crystal	space group	case	functional	remark	result
GeSSe	Pmm2, No. 25	-	MS1	-	calculated minimum direct energy gap 0.608 eV
InGa3Al4As8	C2, No. 5	Ga_{Al}⁰ (site 3 of 3), 32-atom cell, from the pure elements	PET-OMat-S (machine-learned potential)	-	E_f 0.29 eV
GeBi2S4	R-3m	sheet, 2 layers	LDA	-	CBM depth below vacuum 5.59 eV
YHBrI	R3m, No. 160	2D slab, 1 layer	r2SCAN+D3(BJ)	doubtful	CBM depth below vacuum 2.73 eV
RhP3	Im-3, No. 204	Ag_{Rh}, 1 in 8	r2SCAN	-	substitutional energy 4.22 eV
Co5Si	P4/mmm	(110) surface, 9.1 Å film	HSE06	doubtful: the cells may be in different spin or electronic states, so their differences needn't come from the stated change	net magnetic moment μ 1.39 Bohr magnetons per atom
Ti2Co5Ag3	P3m1, No. 156	Cd_{Ag} (site 1 of 3), 11.1% Cd	PBEsol	-	average DOS within approximately ±0.4 eV of the Fermi level 1.039 states/eV per atom; spin polarization P close to the Fermi level -45.16 %; net spin magnetisation per cell 24.29 Bohr magnetons; largest local magnetic moment (spin contribution) 1.677 Bohr magnetons
YScO3	R3	Ti substituting for Sc (site 2 of 2), 1 in 8	HSE06	-	substitutional energy 1.75 eV
BaPd4B	Pnma	(001) surface, 11.9 Å film	HSE06	doubtful: it includes the strain energy of another functional's geometry	surface energy 0.85 J/m^2
NbRuGe	P-6m2, No. 187	V_{Ru}⁰, 36-atom cell, from the pure elements	PET-MAD-S 1.6 (machine-learned potential)	-	E_f 2.02 eV
CsLaTe2	P63/mmc, No. 194	V_{Te}⁰, 32-atom cell, from the pure elements	r2SCAN+D4	-	E_f 4.50 eV
Ni5Cu7	C2/m, No. 12	-	PBEsol	-	average DOS within approximately ±0.4 eV of the Fermi level 1.175 states/eV per atom
infinite-layer SrCuO2	P4/mmm, No. 123	N_{O}, 1 in 16	SevenNet-0 (machine-learned potential)	-	substitutional energy 3.94 eV
SrIr4In6	I-42m	-	MS0	-	average DOS within approximately ±0.4 eV of the Fermi level 0.663 states/eV per atom
Cd5Zn2S4Se3	R3m, No. 160	V_{Se}⁰ (site 1 of 3), 42-atom cell, from the pure elements	r2SCAN	-	E_f 2.60 eV
rhombohedral BaBiO3	R-3	(11-20) surface, 9.3 Å film	HSE06	-	mean NN distance 2.174 Å; slab thickness d between the centres of the outermost atoms 8.149 Å; minimum atomic pair distance r_min 1.992 Å
La3Pt2Si4	C2/m	(001) surface, 8.3 Å film	PBEsol	-	work function Φ 3.64 eV
Ta2CrMn3	R-3m, No. 166	W_{Ta}, 1 in 8	r2SCAN	doubtful	average DOS within approximately ±0.4 eV of the Fermi level 0.742 states/eV per atom; spin polarization P close to the Fermi level 21.11 %; net spin magnetisation per cell 18.98 Bohr magnetons; largest local magnetic moment (spin contribution) 2.358 Bohr magnetons
CoNi2	-	(0001) thin film, about 12 Å thick ({111} on the underlying cubic axes), with Fe for the outermost Ni	PBEsol	-	average DOS within approximately ±0.2 eV of the Fermi level 1.446 states/eV per atom; spin polarization P close to the Fermi level -65.52 %; largest local magnetic moment (spin contribution) 2.348 Bohr magnetons
Cd3SnTe4	I-42m	Sb substituting for Sn, 1 in 4	r2SCAN	doubtful	substitutional energy 1.29 eV
ScHfN	P3m1, No. 156	V_{Hf}⁰, 27-atom cell	PBEsol	-	average DOS within approximately ±0.4 eV of the Fermi level 0.749 states/eV per atom
MnFeNi2	R3m, No. 160	(11-20)-oriented surface, 3.7 Å film	HSE06	-	calculated Eg 0.00 eV
Mn2TiCrTe6	R3, No. 146	-	PBEsol+DMFT	-	max. long-lived d moment (PM state) 3.430 Bohr magnetons; max. instantaneous d moment 3.606 Bohr magnetons
TiCu2Al4	R3m, No. 160	Mo_{Ti}, 1 in 4	PET-OMAD-S (machine-learned potential)	-	substitutional energy 0.08 eV